Computed values

compound; space group; system; theory; ΔEf [eV]
In3Ga4Sb7; P1; neutral Ga vacancy (site 1 of 4), 28-atom cell, from the pure elements; GGA-PBEsol; 1.88